DFT results

With PBEsol, we obtain for the (100) surface of La2SnO5 (Pbam) (9.8 Å film) an ionization potential of 5.8 eV.